Compound  Symmetry  Case  Functional  Remark  Result
FeSi-type ruthenium monosilicide  -  interstitial manganese  HSE06 hybrid DFT  an unsure finite-size correction; a lower state may be missing; a charge may not be stable; this method missed its lab check on levels  E$_{ZPL}$ (electron capture, initial charge +1) 0.43 eV; structural relaxation energy after a defect of charge +1 captures an electron 0.07 eV; emission peak energy for radiative electron capture in charge state +1 0.35 eV; emission linewidth at 300 K for electron capture by the +1 charge state 0.14 eV
clean NiSi(010) (Pnma setting, b the shortest axis)  -  N atom (bonded to 2 C and Zr; one of 2 alike) of intact adsorbed Zr(NMe2)4, coverage 0.44 per nm²  RPBE ΔSCF on r2SCAN+rVV10 geometries  its lab check passed, but had no case like this; the thin slab distorts; the surface is metastable, as it has a lower form; partly dissociated, with a bond stretched by over 18%  N 1s binding energy (referenced to the Fermi level, calibrated to one measured line) 398.00 eV
gaseous BMe2  -  name: dimethylboron  binary-encounter-Bethe (BEB) theory on G0W0 levels//ωB97X-D3(BJ)  not checked against measurements  electron-impact total ionization cross section (TICS) at 50 eV 8.43 Å²; electron-impact total ionization cross section (TICS) at 70 eV 8.75 Å²; electron-impact total ionization cross section (TICS) at 100 eV 8.37 Å²; electron-impact total ionization cross section (TICS) at 200 eV 6.46 Å²; electron-impact total ionization cross section (TICS) at 500 eV 3.71 Å²; electron-impact total ionization cross section (TICS) at 1000 eV 2.23 Å²
Si vacancy with added 3 H near the interface of nitrided SiO2 on 4H-SiC(11-20)  -  2.2 Å into the 4H-SiC from interface 1  r2SCAN meta-GGA  one site in one model; this method missed its lab check  r(C-H) at charge 0 1.086 angstrom; harmonic C-H stretching-mode wavenumber (q = 0) 3130 cm^-1; C-H stretch wavenumber with anharmonic correction, charge 0 3009 cm^-1; harmonic C-D stretch wavenumber at charge state 0 2298 cm^-1; anharmonic C-deuterium stretching vibrational frequency in the 0 charge state 2233 cm^-1
zircon-type hafnium(IV) silicate  -  aluminum replacing silicon next to titanium replacing hafnium, in its lowest form at each charge  HSE06 hybrid DFT  the supercell may bias an open shell's anisotropy; not checked against measurements  formation energy change ΔE$_{form}$ at the VBM for defect charge +1 and a -1.5% hydrostatic change in cell volume -31 meV; formation energy change ΔE$_{form}$ at the VBM for defect charge +1 and a +1.5% hydrostatic change in cell volume 23 meV; change in defect formation energy at -2% biaxial strain in the (001) plane for charge state +1, with the Fermi level at the VBM -248 meV; change in defect formation energy at +2% biaxial strain in the (001) plane for charge state +1, with the Fermi level at the VBM 191 meV; formation enthalpy change of the defect in charge state +1 with uniaxial loading along [100] to -1% strain, preferred orientation, Fermi energy at the valence-band edge -80 meV; formation enthalpy change of the defect in charge state +1 with uniaxial loading along [100] to +1% strain, preferred orientation, Fermi energy at the valence-band edge 21 meV
a-GaZnO (Ga:Zn = 5:1)  -  metal with a share of the trapped electrons at interstitial H (charge -1; with two electrons trapped on metals)  LAK ΔSCF on r2SCAN geometries  not checked against measurements; a learned potential made the glass; without the cell's charged background, about 0.2 eV higher per unit of positive charge; some sites may ionize in a larger cell; some sites aren't minima in HSE06; most sites include a lasting rearrangement of the glass  mean Ga 2p core-level binding-energy shift over 57 Ga sites (relative to the Ga mean in the defect-free film) -0.54 eV; lowest Ga 2p binding energy shift among 57 Ga sites with respect to the Ga average in the defect-free film -1.29 eV; Ga 2p core-level binding energy shift relative to the Ga average in the defect-free film (maximum over 57 sites where the atom is Ga) 0.08 eV; mean Ga 2p core-level binding-energy shift over the 49 sites bonded to 3 O (relative to the Ga mean in the defect-free film) -0.53 eV; mean Ga 2p core-level binding-energy shift over the 8 sites bonded to 4 O (relative to the Ga mean in the defect-free film) -0.56 eV
cleavage of one Cl atom from adsorbed SiCl$_2$I to form SiClI* and Cl* on the Sc/Si termination of ScSi(010) (axes chosen so that c < a < b)  -  -  r2SCAN+rVV10//rev-vdW-DF2  the same calculation in rev-vdW-DF2 missed its lab check  activation energy (E$_a$) relative to the adsorbed reactant state 0.15 eV
molybdenum  Im$\bar{3}$m, cubic  I randomly substituted for Mo, 3.0 per 100 lattice sites  r2SCAN on PBEsol geometries  -  estimated relative weight of Mo states in the Fermi-level PDOS 99 %; estimated relative weight of I states in the Fermi-level PDOS 1 %
ordered In$_{0.25}$Al$_{0.75}$As  P$\bar{4}$3m, cubic  rhodium replacing aluminum, an ordered alloy  r2SCAN meta-GGA  this charge state isn't settled  Bader charge of the Rh atom in charge state 0 -0.06 e; Bader charge of the Rh atom in charge state -1 0.04 e
a-La$_2$Si$_2$O$_7$  -  reaction Si-O + H2 → Si-H + H-O of one molecule with one Si-O bond, at one 1.63 Å bond picked for a low transition state, with the attacked Si bonded to 4 O, and the leaving O to 1 Si and 2 La at angles of 99° and 124° to the bond  PBE0-D3(BJ) on r2SCAN+rVV10 geometries  not checked against measurements; a learned potential made the glass; other bonds change too; the search is unsure in glasses with a metal; includes a lasting rearrangement of the glass  pre-reaction complex (PRC) formation energy from the free gas molecule and the empty glass host 0.89 eV
gaseous SnH3(NMe2)  -  name: (dimethylamido)trihydridotin  binary-encounter-Bethe (BEB) theory on G0W0 levels//ωB97X-D3(BJ)  not checked against measurements  electron-impact ionisation rate coefficient for Maxwellian electrons at kT = 2 eV 4.7e-16 m³/s; electron-impact ionisation rate coefficient for Maxwellian electrons at kT = 3 eV 3.4e-15 m³/s; electron-impact ionisation rate coefficient for Maxwellian electrons at kT = 5 eV 2.1e-14 m³/s; electron-impact ionisation rate coefficient for Maxwellian electrons at kT = 10 eV 1e-13 m³/s
SiI$_2$(CH$_3$)$_2$* → SiI$_2$CH$_3$* + CH$_3$* on Cu(111)  -  -  r2SCAN+rVV10//rev-vdW-DF2  not checked against measurements  reaction energy E$_{rxn}$, non-interacting separate adsorbates 0.96 eV
α-cristobalite SiO2(101) with 4.9 single silanols per nm²  -  N atom (in C2CoNO3; bonded to O and Co) of the adsorbed product of the step Co(CO)3(NO) → Co(CO)2(NO)* + CO, coverage 0.61 per nm²  r2SCAN ΔSCF on r2SCAN+rVV10 geometries  its lab check passed, but had no case like this; the product may have lower forms  binding energy E$_b$ of the nitrogen 1s level with respect to the vacuum level of the surface without adsorbates (calibrated to one measured line) 407.14 eV
amorphous In-Zn oxide (In:Zn = 2:1)  -  Zn atom (neighbours O at 1.92, 1.95, 1.97 and 2.13 Å; nearest metal Zn at 2.69 Å; 2.83 Å from the defect) at interstitial H (charge +1; as a hydroxyl; nearest metals In at 2.7 Å, In at 2.8 Å, Zn at 2.8 Å, In at 2.9 Å and In at 3.1 Å)  r2SCAN ΔSCF  not checked against measurements; a learned potential made the glass; without the cell's charged background, about 0.2 eV higher per unit of positive charge  Zn 2p core-level shift (CLS) from the mean Zn binding energy in the pristine film 0.43 eV
Mn monomer at an A step (square microfacet) on Rh(111)  -  -  transition-state theory on RPBE with PBEsol's prefactor  the same calculation in r2SCAN+rVV10 missed its lab check on barriers  per-path rate constant for hopping along the foot of the step at 25 °C 640000 s⁻¹; per-path rate constant for hopping along the foot of the step at 100 °C 1.5e+07 s⁻¹; per-path rate constant for hopping along the foot of the step at 250 °C 5.6e+08 s⁻¹; per-path rate constant for hopping along the foot of the step at 400 °C 4.1e+09 s⁻¹
AlP (F-43m) with Cd on 3.12% of the Al sites (7.6×10²⁰ cm⁻³)  -  periodic array of neutral dopants, at the undoped r2SCAN lattice, no spin-orbit coupling  TASK on r2SCAN geometries  the same calculation in HSE06 missed its lab check; the mass is rough, as the band is strongly mixed  hole optical mass 0.677 m_0; Drude plasma frequency 1.24 eV
V_Si near the interface of HfO$_2$/SiO$_2$ on Si$_{0.75}$Ge$_{0.25}$(001) strained to Si  -  3.1 Å into the Si0.75Ge0.25 from interface 4, the lower (001) face of Si0.75Ge0.25 against SiO2, at a site bonded to 2 Ge + 2 Si  HSE06 hybrid DFT  one site in one model; not converged with the cell's size; this method missed its lab check  thermodynamic charge-state transition energy (-1/-2) from the valence band top of Si$_{0.75}$Ge$_{0.25}$ 0.67 eV; thermodynamic transition level (-1/-2), energy below the conduction band edge of Si$_{0.75}$Ge$_{0.25}$ 0.25 eV; trap energy E$_T$ − E$_V$ for the -1/-2 transition, with respect to the a-HfO$_2$ valence band 4.16 eV; (-1/-2) charge transition level below the CBM of amorphous HfO$_2$ 1.40 eV; trap energy E$_T$ − E$_V$ for the -1/-2 transition, with respect to the a-SiO$_2$ valence band 4.73 eV; (-1/-2) charge transition level below the CBM of amorphous SiO$_2$ 2.74 eV
bare, unpassivated ($\bar{1}$11) surface of the monoclinic polymorph of ZrO$_2$  -  Sn atom (bonded to 4 N, and to 2 O of the surface) of intact adsorbed Sn(NMe2)4, coverage 0.75 per nm²  PBEsol ΔSCF on r2SCAN+rVV10 geometries  not checked against measurements  Sn 3d5/2 binding energy shift with respect to the Sn atom bonded to 4 N in Sn(NMe2)4 vapour -0.60 eV
an intermediate of the gas-phase ligand exchange Ta((CH3)3CN)(N(CH3)2)3 + BCl3 → Ta((CH3)3CN)(N(CH3)2)2Cl + BCl2N(CH3)2  -  singlet, with both the old and the new bonds  PW6B95-D3(BJ)//ωB97X-D3(BJ)  not checked against measurements  enthalpy relative to the separated reactants at 298 K -177.4 kJ/mol
the reaction CCHCHCHCO* → CHCHCHC* + CO* on Ir(100)  -  -  harmonic transition-state theory on r2SCAN+rVV10//rev-vdW-DF2  the same calculation in rev-vdW-DF2 missed its lab check on barriers  log10(k$_1$/s⁻¹), forward step, T = 200 °C 11.4; log10(k$_1$/s⁻¹), forward step, T = 300 °C 11.7; log10(k$_1$/s⁻¹), forward step, T = 400 °C 11.9; common logarithm of the rate constant of the back reaction in s⁻¹ per site, at 300 °C and unit coverages 0.3
Zn at the coherently matched interface of an h-BN bilayer with Cu(111)  -  one solute atom per 0.66 nm², matched at 1:1 surface cells, rotated by 0°, BN strained by 0.7% and 0.7%  r2SCAN+rVV10  the same calculation in r2SCAN missed its lab check; an idealized interface, with no sites tried inside the BN  Rice-Wang change in work of separation per solute atom, solute on the Cu fracture surface (negative if embrittling) -0.06 eV; change in the Griffith work of interfacial separation due to the solute (solute on the Cu fracture surface) -0.01 J/m^2
polar orthorhombic (Pca21) HfO2 with Ti on 12.5% of the cation sites  -  (001) film at -2% biaxial strain, one quasi-random Hf28Ti4O64 cell, lowest unconstrained path found for polarization reversal in 32 formula units  DFT-LDA  not checked against measurements; the path passes a structure below both polar states  ΔE$_{sw}$ (switching barrier) 24.0 meV per formula unit
Si(OH)$_2$F-NHSiH$_3$ + 2 HF reaction in water (Si–N cleavage, silicon nitride cluster model)  -  3 further explicit waters, etchant at 1 mol/L, its parts already together, associative path  ωB97M-V/SMD//B3LYP-D4  this method missed its lab check  Gibbs free energy of the reactant complex relative to the separated reactants at 25 °C 20.5 kJ/mol; ΔG‡(TS1) vs. separated reactants (Si–F formation, 25 °C) 39.7 kJ/mol; Gibbs free energy of the intermediate (adduct) relative to the separated reactants at 25 °C -13.7 kJ/mol; ΔG‡(TS2) with respect to the separated reactants for Si–N bond scission at 25 °C -4.9 kJ/mol; relative free energy of the product complex (PC) at 25 °C, with the sum of the isolated reactants set to zero -64.3 kJ/mol
HfO2  Pca21  C on O's site next to a vacancy of O, charge +1, spin 1/2, on the O site with 4 Hf at a mean 2.18 Å and the O site with 4 Hf at a mean 2.18 Å, about C1 symmetry, nucleus: Hf with 5 O at 2.04 to 2.20 Å and 1 C at 2.18 Å, 2.18 Å from the atom with the most spin  PBEsol on HSE06 geometries  this charge is never the stable one; the electron may be partly the host's own  Voronoi atomic spin population ρ 0.012 electrons